C diffusion along the coincidence interface of Rh(111) with Al-terminated α-Al2O3(0001), matched at 3:1 surface cells, rotated by 30°, Al2O3 strained by -2.2% and -2.2% by r²SCAN (remark: this method missed its lab check; an idealized interface; the cell's two interfaces act on each other across the thin layer) -> Em(C_i) along [-101] 1.24 eV, Em(C_i) along [1-21] 1.24 eV